- gas-phase dissociation CH2NHMe → NHMe + CH2, parent molecule: methylaminomethyl radical: PBE0-D3(BJ)//ωB97X-D3(BJ) (remark: not checked against measurements) bond dissociation energy at 0 K 4.22 eV